Compound  Space group  Functional  Remark  Result
L12 TiPt3  Pm-3m  r2SCAN + SOC  The undoped crystal's own electrons and holes change the coefficient by 10 μV/K or more up to 10²¹ per cm³ at 300 K, up to 10²¹ at 600 K and up to 10²¹ at 900 K, and the second set's often at heavier doping and lower temperature too. Those values, of which some even have their sign reversed, hang on the overlap, and on giving electrons and holes the same relaxation time. HSE06 gives these bands no gap  undoped Seebeck coefficient with scattering by density of states (300 K) -4 μV/K; undoped Seebeck coefficient with scattering by density of states (600 K) 5 μV/K; undoped Seebeck coefficient with scattering by density of states (900 K) 15 μV/K
TlYS2  R-3m  r2SCAN + SOC  -  undoped Seebeck coefficient with scattering by density of states (900 K) 888 μV/K